Simulation summary

With r²SCAN+D3(BJ), we obtain for Zr replacing Cd (Zr_Cd) in wurtzite cadmium(II) sulfide (1 in every 18 substituted) (remark: doubtful: the moment doesn't fit the electron count, so bands are partly filled on this k-mesh) a net spin magnetisation per cell of 1.75 μB and a maximum site-projected spin moment of 0.896 μB. With BEEF-vdW, we obtain for a (110) slab of Sc-Ru-Pd compound Sc5RuPd4 in P4/mmm (4.6 Å thin film) a computed E_gap of 0.0 eV. With HSEsol+SOC, we obtain for the (110) surface of Ti2NbRh3 in P4/mmm (4.1 Å film) a computed E_gap of 0.0 eV. With PBEsol, we obtain for the (010) surface of CsBeBr3 in Cmc21 (14.2 Å film) an E_surf of 0.1 J/m^2. Calculations on Hg replacing Zn (Hg_Zn) (site 1 of 2) in indium zinc bromide InZnBr3 in P1 (1 in every 6 substituted) with r2SCAN yield a computed largest energy gap near the Fermi level of 1.949 eV and a computed HOMO-LUMO gap of 1.949 eV. With HSE06, we obtain for a neutral Ti monovacancy (V_Ti) (14-fold site) in titanium germanide Ti5Ge3 in Fmmm (32-atom simulation cell) a DOS near E_F (about ±0.4 eV) of 0.702 states/eV per atom. Calculations on the Rh-Co compound Rh8Co in I4/mmm with PBEsol (remark: not the ground state) yield a lattice parameter a of 7.956 Å, a lattice constant c of 3.750 Å, a crystal density of 12.34 g/cm3, a mean NN distance of 2.629 Å and a shortest interatomic contact of 2.619 Å. With HSE06, we obtain for KAsF4 in C2 a median optical transition energy of 12.57 eV. With r2SCAN, we obtain for a neutral Cu-on-Pt antisite in HfPtPdCu in I-4m2 (32-atom cell, from the pure elements) a formation enthalpy of 1.7 eV. With PBEsol, we obtain for a (001) slab of palladium copper silicide Pd8CuSi2 in Immm (11.4 Å thin film) a DOS near E_F (about ±0.2 eV) of 0.494 states/eV per atom. With BEEF-vdW, we obtain for Al replacing Ga (Al_Ga) in Ca-Pt-Pd-Ga compound CaPtPdGa2 in I-4m2 (1 in every 10 substituted) (remark: doubtful: it includes the strain energy of another functional's geometry) a substitution energy of -0.2 eV. With MGGAC, we obtain for the (001) surface of HfZrGa2 in I-4m2 (10.1 Å film) an electron work function of 3.1 eV. With PBEsol, we obtain for a (100) slab of Ru-Co-Ni compound RuCo2Ni2 in C2/m (7.2 Å thin film) an E_surf of 2.8 J/m^2. Calculations on As replacing Se (As_Se) (site 4 of 5) in hafnium tin selenide HfSn4Se10 in C2/m (1 in every 20 substituted) with rVV10 (remark: doubtful: it relaxed to a cell whose proportions differ from the given one's by over 8%) yield a DOS near E_F (about ±0.4 eV) of 0.380 states/eV per atom. With PET-OMAD-S (machine-learned potential), we obtain for a neutral Zr vacancy in LiZrPtGa in F-43m (32-atom cell, from the pure elements) a formation enthalpy of 0.9 eV. Calculations on Ti replacing Bi (Ti_Bi) in BiSrO2Br in P21/m (1 in every 6 substituted) with PBEsol yield a computed HOMO-LUMO gap of 0.882 eV. With HISS, we obtain for the hafnium tin selenide HfSn2Se6 in R-3 a computed E_gap of 1.3 eV. Calculations on the potassium sodium hydride KNaH2 in P4/mmm with PBEsol yield a θ_D from the mean sound velocity of 387.1 K. Calculations on the V-W-Pd compound VWPd4 in P4/mmm with PBEsol yield a formation energy per atom of -0.2 eV per atom. Calculations on Mn replacing Ir (Mn_Ir) in Ir-Co-Cu-Al compound IrCoCu2Al6 in P3m1 (1 in every 4 substituted) with r²SCAN+rVV10 yield a substitution energy of 3.0 eV. With r²SCAN+rVV10, we obtain for Ta replacing W (Ta_W) (site 2 of 2) in Mo2W2SSe7 in P3m1 (1 in every 6 substituted) a lattice parameter a of 3.306 Å, a lattice constant c of 26.00 Å, a ⟨d_NN⟩ (dopant site, 6-fold coordination) of 2.564 Å and a lattice volume change on a per-atom basis of 0.589 %. With sX-LDA, we obtain for AlGa3BAs5 in Cm a computed largest energy gap near the Fermi level of 1.071 eV and a computed HOMO-LUMO gap of 1.071 eV. With r2SCAN, we obtain for a (110) slab of ruthenium monoboride (RuB) in I41md (5.0 Å thin film) an E_surf of 3.2 J/m^2. With PBEsol, we obtain for Sn2Cd2AgCu3Se8 in C2 an enthalpy of mixing ΔH_mix from the I-42m end members Cu2CdSnSe4 and Ag2CdSnSe4 of 2.045 meV/atom. Calculations on Au substituting for Fe in FeCo2Ga in Fm-3m (1 in 8) with r2SCAN (remark: doubtful: it includes the strain energy of another functional's geometry) yield a substitution energy of 1.8 eV. Calculations on HfZrSbAs in P-3m1 with PBEsol yield a DOS near E_F (about ±0.4 eV) of 0.292 states/eV per atom. Calculations on Cd3Mg2STe4 in Imm2 with PBEsol yield a computed E_gap of 0.9 eV. With LDA, we obtain for a neutral native Sb interstitial (Sb_i) in Sn4Sb3Te in Cmmm (32-atom simulation cell) a DOS near E_F (about ±0.4 eV) of 0.424 states/eV per atom. With MS-B86bl, we obtain for a neutral O monovacancy (V_O) in scandium oxide Sc5O2 in P-1 (28-atom simulation cell) a DOS near E_F (about ±0.4 eV) of 1.049 states/eV per atom. Calculations on Mn replacing Nb (Mn_Nb) in Heusler AlRu2Nb (1 in every 8 substituted) with HSE06 (remark: doubtful: it includes the strain energy of another functional's geometry) yield a substitution energy of 1.8 eV. With PBEsol, we obtain for a (100) slab of hafnium ruthenium germanide Hf2RuGe2 in P4/mbm (6.4 Å thin film) a DOS near E_F (about ±0.2 eV) of 0.640 states/eV per atom. Calculations on the potassium lead tungsten oxide K2PbW2O8 in R-3m with PBEsol yield a formation energy per atom of -2.1 eV per atom.